With DFT (r2SCAN), we obtain for an O atom (bonded to 1 In and 2 Ga; 3.99 Å from the defect) at interstitial H (charge -1; as H on metal; nearest metals Zn at 1.6 Å, In at 2.1 Å, Zn at 2.8 Å, In at 3.0 Å and Ga at 3.3 Å) in a-InGaZnO₄ (remark: not checked against measurements; a learned potential made the glass; usually not the lowest form at this charge; without the cell's charged background, about 0.2 eV higher per unit of positive charge; with the core hole its sign may differ) an O 1s binding energy shift in the initial-state approximation, relative to the O mean in the pristine film of 0.09 eV and an O 1s binding energy shift without final-state effects, relative to the same atom in the absence of the defect of 0.06 eV.